* Bi2Ca3Pd15 [P6_3/mmc, no. 194]: r²SCAN modulus of rigidity 38 GPa, E 104 GPa